compound	symmetry	theory	shear modulus [GPa]	E [GPa]
MgPdTe	F-43m	r²SCAN	24	66